We ran r2SCAN on RaCrTeO6 in #5 and found that its mean atomic volume is 15.3 A^3/atom.